Crystal	Symmetry	Theory	Remark	Result
Th3Zr2Sb2S	P4/mmm, #123	r2SCAN meta-GGA	-	net magnetic moment μ 0.00 μ_B/atom
Li7Mn9Rh7O32	P1, #1	r2SCAN+U	the magnetic order is undecided	largest atomic magnetic moment 2.70 μB; saturation magnetisation μ_0M_s 0.43 T; FM stabilisation energy against the most favourable competing order 0.0 meV per magnetic atom
TaRh3Ge	Cmmm	r2SCAN meta-GGA	-	formation enthalpy -0.50 eV atom⁻¹
TiV2C3	C2/m, #12	PBEsol+DMFT at 600 K with a fixed double counting, paramagnetic	-	Eg (DMFT, paramagnetic) 0.0 eV; DMFT mass enhancement 1.17; coefficient of the T-linear electronic heat capacity per formula unit in DMFT 8.0 mJ/(mol K²); maximum DMFT instantaneous local moment √⟨m_z²⟩ 1.73 μB; largest screened local moment along one axis from paramagnetic DMFT 0.13 μB